{"compound": "Cd2ScBiO6", "space_group": "R3", "method": "HSE06 hybrid DFT", "theoretical density [g/cm^3]": 7.365, "mean nearest-neighbour distance [Å]": 2.107, "unit cell dimension a [Å]": 5.579, "length of lattice vector c [Å]": 14.42, "mean distance between the scandium site and the 6 closest atoms [Å]": 2.128}
{"compound": "MgMn2HgSTe3", "space_group": "Pm", "method": "r2SCAN meta-GGA", "remark": "not the ground state", "theoretical density [g/cm^3]": 5.072, "mean nearest-neighbour distance [Å]": 2.602, "unit cell dimension a [Å]": 7.608, "unit-cell parameter b [Å]": 4.466, "length of lattice vector c [Å]": 7.626, "angle between the a and c axes of the conventional cell [deg]": 108.7}
{"compound": "In2GaN3", "space_group": "Immm", "method": "r2SCAN meta-GGA", "theoretical density [g/cm^3]": 8.115, "mean nearest-neighbour distance [Å]": 2.208, "unit cell dimension a [Å]": 3.185, "unit-cell parameter b [Å]": 4.563, "length of lattice vector c [Å]": 9.615, "mean distance between the nitrogen site and the 6 closest atoms [Å]": 2.268}
{"compound": "AgCuCl6", "space_group": "P312", "method": "r2SCAN meta-GGA", "theoretical density [g/cm^3]": 3.750, "mean nearest-neighbour distance [Å]": 2.355, "unit cell dimension a [Å]": 5.922, "length of lattice vector c [Å]": 5.600, "mean distance between the chlorine site and the 2 closest atoms [Å]": 2.417}
{"compound": "rutile-type PdF2", "space_group": "P42/mnm", "method": "r2SCAN meta-GGA", "remark": "doubtful: a missing or small moment may come from starting with too little spin, or none", "theoretical density [g/cm^3]": 5.932, "mean nearest-neighbour distance [Å]": 2.035, "unit cell dimension a [Å]": 4.759, "length of lattice vector c [Å]": 3.570, "mean distance between the palladium site and the 6 closest atoms [Å]": 2.162, "experiment": "density = 5.8 g/cm³ (tetragonal), a = 4.93, c = 3.37 Å (rutile)"}
{"compound": "SnSiO4", "space_group": "P321", "method": "HSE06 hybrid DFT", "theoretical density [g/cm^3]": 3.014, "mean nearest-neighbour distance [Å]": 1.725, "unit cell dimension a [Å]": 5.322, "length of lattice vector c [Å]": 18.94}
{"compound": "Zr3VSi4C8", "space_group": "P1", "method": "DFT (PBEsol)", "theoretical density [g/cm^3]": 4.572, "mean nearest-neighbour distance [Å]": 1.935, "unit cell dimension a [Å]": 5.913, "unit-cell parameter b [Å]": 5.924, "length of lattice vector c [Å]": 6.560, "mean distance between the vanadium site and the 5 closest atoms [Å]": 2.122}
{"compound": "Zr2Nb2AlGa", "space_group": "I4mm", "method": "r2SCAN meta-GGA", "theoretical density [g/cm^3]": 6.710, "mean nearest-neighbour distance [Å]": 2.793, "unit cell dimension a [Å]": 5.485, "length of lattice vector c [Å]": 30.60}
{"compound": "Sn2Si5", "space_group": "R3m", "method": "DFT (PBEsol)", "theoretical density [g/cm^3]": 3.763, "mean nearest-neighbour distance [Å]": 2.422, "unit cell dimension a [Å]": 4.064, "length of lattice vector c [Å]": 69.92, "mean distance between the tin site and the 4 closest atoms [Å]": 2.576}
{"compound": "Cd6SSeTe4", "space_group": "Cm", "method": "DFT (PBEsol)", "theoretical density [g/cm^3]": 5.629, "mean nearest-neighbour distance [Å]": 2.674, "unit cell dimension a [Å]": 16.91, "unit-cell parameter b [Å]": 4.556, "length of lattice vector c [Å]": 10.27, "angle between the a and c axes of the conventional cell [deg]": 105.1}
{"compound": "KTlAu2I4", "space_group": "I222", "method": "HSE06 hybrid DFT", "theoretical density [g/cm^3]": 5.666, "mean nearest-neighbour distance [Å]": 2.829, "unit cell dimension a [Å]": 8.553, "unit-cell parameter b [Å]": 8.645, "length of lattice vector c [Å]": 9.076, "mean distance between the potassium site and the 8 closest atoms [Å]": 3.841}
{"compound": "CuNCO", "space_group": "Pm", "method": "rev-vdW-DF2", "theoretical density [g/cm^3]": 3.878, "mean nearest-neighbour distance [Å]": 1.420, "unit cell dimension a [Å]": 3.184, "unit-cell parameter b [Å]": 5.360, "length of lattice vector c [Å]": 5.389, "angle between the a and c axes of the conventional cell [deg]": 100.6}
{"compound": "Cr3As2O8", "space_group": "P-1", "method": "HSE06 hybrid DFT", "remark": "not the ground state", "theoretical density [g/cm^3]": 4.195, "mean nearest-neighbour distance [Å]": 1.756, "unit cell dimension a [Å]": 5.166, "unit-cell parameter b [Å]": 5.743, "length of lattice vector c [Å]": 6.538, "mean distance between the chromium site and the 4 closest atoms [Å]": 2.027}
{"compound": "Y2SnTe4", "space_group": "P1", "system": "P1 order", "method": "HSE06 hybrid DFT", "theoretical density [g/cm^3]": 5.421, "mean nearest-neighbour distance [Å]": 3.034, "unit cell dimension a [Å]": 8.366, "unit-cell parameter b [Å]": 8.605, "length of lattice vector c [Å]": 8.864}
{"compound": "Ni2BC", "space_group": "Cc", "method": "r2SCAN meta-GGA", "theoretical density [g/cm^3]": 7.227, "mean nearest-neighbour distance [Å]": 1.769, "unit cell dimension a [Å]": 7.736, "unit-cell parameter b [Å]": 5.583, "length of lattice vector c [Å]": 6.585, "angle between the a and c axes of the conventional cell [deg]": 115.0}
{"compound": "MgZrPdIn", "space_group": "F-43m", "method": "DFT (PBEsol)", "theoretical density [g/cm^3]": 7.401, "mean nearest-neighbour distance [Å]": 2.906, "unit cell dimension a [Å]": 6.711, "mean distance between the indium site and the 8 closest atoms [Å]": 2.906}